Computed values

Task: estimate the r2SCAN meta-GGA result for LuPt2B (P6222).
Answer: net magnetization 0.0 μB/atom

Q: What does r2SCAN+U give for CoPtO3 (R-3)?
A: The net magnetization is 0.0 μB/atom.

Task: estimate the r2SCAN+U result for K3CrO4 (C2).
Answer: net magnetization 0.1 μB/atom

Task: estimate the r2SCAN meta-GGA result for NaNi2Se2 (I4/mmm) (remark: the magnetic order is undecided).
Answer: net magnetization 0.4 μB/atom

Task: estimate the DFT (PBE) result for KPtTl3 (Pm-3m).
Answer: net magnetization 0.0 μB/atom

Task: estimate the r2SCAN meta-GGA result for YRh3B2 (P6/mmm).
Answer: net magnetization 0.0 μB/atom

Task: estimate the r2SCAN+rVV10 result for Cs2HfO3 (Cmcm).
Answer: net magnetization 0.0 μB/atom

Q: What does r2SCAN meta-GGA give for BaPd2Sb2 (I4/mmm)?
A: The net magnetization is 0.0 μB/atom.

Q: What does r2SCAN+rVV10 give for Pb5Ti2O9 (Imm2)?
A: The net magnetization is 0.0 μB/atom.

Task: estimate the DFT (PBE) result for calcium zinc oxysulfide (P63mc).
Answer: net magnetization 0.0 μB/atom

Task: estimate the r2SCAN+U result for Mn2FeAsO6 (R3).
Answer: net magnetization 0.5 μB/atom

Q: What does r2SCAN+rVV10 give for Rb4LiCl5 (P2/m)?
A: The net magnetization is 0.0 μB/atom.